Simulation summary

| crystal | space group | system | method | remark | ionization potential [eV] |
|---|---|---|---|---|---|
| NbS2H | R3m | sheet, 3 layers | rev-vdW-DF2 | doubtful | 6.29 |
| monoclinic Cs2Al2P2S | C2/m | (010) slab, t_film = 9.9 Å | HISS+SOC | - | 4.25 |
| monoclinic ZnWO4 | P2_1/c | (001) slab, t_film = 5.1 Å | DFT (PBEsol) | - | 7.24 |
| Sn2GeS3 | - | 2D form | PBE0@PBE | - | 5.22 |